Simulation summary

formula  space group  theory  remark  result
CaAg2Au4Ge  R-3m, rhombohedral  DFT (r2SCAN)  elastically unstable  single-crystal elastic constant C11 123 GPa; single-crystal elastic constant C12 86.5 GPa; single-crystal elastic constant C13 68.1 GPa; single-crystal elastic constant C33 142 GPa; single-crystal elastic constant C44 -4.4 GPa; single-crystal elastic constant C14 -2.0 GPa
Zr3Zn4Al2  C2/m, monoclinic  DFT (r2SCAN)  -  single-crystal elastic constant C46 6.1 GPa
CoInAs  Pmn21, orthorhombic  DFT (r2SCAN)  -  single-crystal elastic constant C44 86.3 GPa; single-crystal elastic constant C55 56.1 GPa; single-crystal elastic constant C66 43.6 GPa
Ca2Nb2O7  P-1  DFT (r2SCAN)  -  single-crystal elastic constant C44 24.2 GPa; single-crystal elastic constant C55 28.4 GPa; single-crystal elastic constant C66 47.0 GPa; single-crystal elastic constant C14 6.7 GPa; single-crystal elastic constant C15 -11.7 GPa; single-crystal elastic constant C16 -13.2 GPa
Lu2GeO5  C2/c, monoclinic  DFT (r2SCAN)  -  single-crystal elastic constant C11 228 GPa; single-crystal elastic constant C12 77.1 GPa; single-crystal elastic constant C13 81.3 GPa; single-crystal elastic constant C22 189 GPa; single-crystal elastic constant C23 17.3 GPa; single-crystal elastic constant C33 117 GPa
SrCaAu2P2  P-3m1, trigonal  DFT (r2SCAN)  -  single-crystal elastic constant C11 168 GPa; single-crystal elastic constant C12 71.5 GPa; single-crystal elastic constant C13 33.4 GPa; single-crystal elastic constant C33 97.1 GPa; single-crystal elastic constant C44 32.8 GPa; single-crystal elastic constant C14 5.2 GPa
Rh3Pt4Zn2  C2/m, monoclinic  DFT (r2SCAN)  -  single-crystal elastic constant C46 3.9 GPa
Nb2CoGe  P21/m, monoclinic  DFT (r2SCAN)  -  single-crystal elastic constant C11 325 GPa; single-crystal elastic constant C12 103 GPa; single-crystal elastic constant C13 102 GPa; single-crystal elastic constant C22 281 GPa; single-crystal elastic constant C23 167 GPa; single-crystal elastic constant C33 240 GPa